First-principles data

The initial uptake of bis(cyclopentadienyl)ruthenium with no inhibitor on clean Ru(0001) compared with amorphous Al2O3 with an OH density of 7.2 nm⁻² (at 10 Pa precursor) was studied in transition-state theory on r²SCAN+rVV10 (no better than guessing on published processes) (remark: this method missed its lab check on sticking probabilities; first steps on ideal surfaces, not a film's selectivity; one patch of a glass that a learned potential made; the slab has a lower form; this approach missed its lab check on selectivity; uptake on Ru(0001) may be too high), where its log10 of the uptake selectivity for Ru(0001) over Al2O3 (ratio of rates) at 150 °C equals 20.1, its log10 of the uptake selectivity for Ru(0001) over Al2O3 (ratio of rates) at 250 °C equals 17.2 and its log10 of the uptake selectivity for Ru(0001) over Al2O3 (ratio of rates) at 350 °C equals 15.1.